Simulation summary

Task: estimate the rev-vdW-DF2 result for atomic Cu adsorbed on Al-terminated θ-CuAl2(001) (remark: the surface itself rearranges).
Answer: minimum bond length from adsorbed-species copper to surface aluminum 2.35 Å and shortest Cu-Cu bond length at the adsorbate/surface interface 2.54 Å